Calculations on LaInOSe2 (P4/nmm) with MGGAC yield a conduction-band effective mass of 1.00 m₀.